Calculated properties

1. decomposition of adsorbed CH3C(C)CHC(C)CH3 to adsorbed CH3C(C)CHCCH3 and adsorbed atomic carbon on the Ru(0001) surface: harmonic transition-state theory on r2SCAN+rVV10//rev-vdW-DF2 (remark: the same calculation in rev-vdW-DF2 missed its lab check on barriers) log10 of the forward rate constant in s⁻¹ (200 °C) -4.3, log10 of the forward rate constant in s⁻¹ (300 °C) -1.3, log10 of the forward rate constant in s⁻¹ (400 °C) 0.9, log10 of the backward rate constant in s⁻¹ (300 °C, per site at unit coverages) 1.6
2. the reaction NH3* → NH2* + H* on Mo(110) precovered with 8.9 Cl per nm², 1.12 nm² cell: harmonic transition-state theory on optB88-vdW//rev-vdW-DF2 (remark: the same calculation in rev-vdW-DF2 missed its lab check on clean surfaces' barriers; the layer rearranges into a higher form than its reference, and a lower one may exist; the barrier may be too high, as the path starts above the reactants' lowest state) log10 of the forward rate constant in s⁻¹ (200 °C) -0.5, log10 of the forward rate constant in s⁻¹ (300 °C) 1.8, log10 of the forward rate constant in s⁻¹ (400 °C) 3.4, log10 of the backward rate constant in s⁻¹ (300 °C, per site at unit coverages) 2.7
3. CH3C(CH3)NH2* → CH3C(CH2)NH2* + H* on Rh(111): harmonic transition-state theory on rev-vdW-DF2 (remark: this method missed its lab check on barriers) log10 of the forward rate constant in s⁻¹ (200 °C) 8.1, log10 of the forward rate constant in s⁻¹ (300 °C) 9.0, log10 of the forward rate constant in s⁻¹ (400 °C) 9.6, log10 of the backward rate constant in s⁻¹ (300 °C, per site at unit coverages) 6.2